Calculated properties

transition-state theory on r2SCAN+rVV10 predicts that HfCl4 adsorbed on a full inhibitor layer of 1,3-diisopropylimidazol-2-ylidene (bound by IiPr → C9H15N2* + ½ H2; 1.9 per nm²) on bare Ru(0001) (1.57 nm² cell, gas at 10 Pa) (remark: not checked against measurements; with estimated vibrations) has a log10 θeq of the intact molecule at 250 °C, neglecting reactions of -8.7.